- CuH6RaRh in P6_3/m, no. 176: r²SCAN+rVV10 formation energy -0.4 eV/atom
- Ca3N2 in R-3m, no. 166: r²SCAN formation energy -0.6 eV/atom; vs experiment: Ca3N2 (hexagonal): formation enthalpy -432 kJ/mol, or -0.895 eV/atom
- AlAu in P2_1/m, no. 11: GGA-PBEsol formation energy -0.4 eV/atom; vs experiment: AlAu (phase not stated): formation enthalpy -77.4 kJ/mol (assumed ordered)
- Ag4CoS3 in Pc, no. 7, no spin: r²SCAN+rVV10 formation energy -0.2 eV/atom
- GeHf2N4 in P4_122, no. 91: r²SCAN formation energy -1.1 eV/atom
- O10Rh3V2 in P4_2/mnm, no. 136: r²SCAN formation energy -1.7 eV/atom
- C24CoCs7Mg4Mn3N24Tl in R3m, no. 160: r²SCAN formation energy -0.3 eV/atom
- GaO3Ru in P2_1/c, no. 14: r²SCAN formation energy -1.5 eV/atom
- Rh7IrAl8 in Pm-3m: r²SCAN formation energy -1.2 eV/atom
- CCs7I6N in R3, no. 146: r²SCAN formation energy -1.5 eV/atom
- NbO4Se in P1, no. 1: HSE06+D3 formation energy -1.8 eV/atom
- Sb3Te7 in C2/m: r²SCAN+rVV10 formation energy 0.0 eV/atom
- Fe4Ni2Pt in P2/m, no. 10: r²SCAN formation energy -0.1 eV/atom
- O2SnTh2 in I4/mmm, no. 139: r²SCAN formation energy -2.8 eV/atom
- GeMn2Si in P2_1, no. 4: r²SCAN formation energy -0.2 eV/atom
- Ag2Cu3O4 in C2/m, no. 12: r²SCAN+U formation energy -0.5 eV/atom
- Na2NbSe3 in P-1, no. 2: r²SCAN+rVV10 formation energy -1.1 eV/atom
- Al2MgS4 in Pna2_1, no. 33: r²SCANh formation energy -1.4 eV/atom
- Ti2MoN4 in Pnma: r²SCAN formation energy -1.3 eV/atom
- orthoferrite FeO3Y: HSE formation energy -2.8 eV/atom
- Al2Ga3N5 in P6_3mc, no. 186: r²SCAN formation energy -1.0 eV/atom
- B6Co21Ga2 in Fm-3m, no. 225: r²SCAN formation energy -0.1 eV/atom
- Al3InO6 in Pbca, no. 61: r²SCAN formation energy -2.9 eV/atom
- BaIn2Ge6As2 in R-3m: r²SCAN formation energy -0.3 eV/atom
- Cr2GeO5 in P2_1/c, no. 14: r²SCAN+U formation energy -2.2 eV/atom
- AgNiPS4 in P2_1/c, no. 14: r²SCAN+rVV10 formation energy -0.3 eV/atom
- P3Re2RuZn2 in P3m1, no. 156: r²SCAN+rVV10 formation energy -0.2 eV/atom
- Br4HgNa2Zn in I-42m, no. 121: r²SCAN formation energy -1.2 eV/atom
- MgSi5 in P31m, no. 157: GGA-PBEsol formation energy 0.0 eV/atom
- Ca3HfO5 in P-1: r²SCAN formation energy -3.4 eV/atom
- Li25PdTe13 in Pmmm, no. 47: r²SCAN formation energy -1.1 eV/atom
- NbOScSe3 in P4_2/mmc, no. 131: r²SCAN+rVV10 formation energy -1.6 eV/atom